At the r2SCAN level, a molybdenum-on-gallium substitution (MoGa) in cubic GaAs (charge +1, 2 unpaired electrons) shows a distance from Mo to As (the 4 nearest As) of 2.47 Å and a stretching force constant between Mo and As (the 4 nearest As) of 8.6 eV/Å².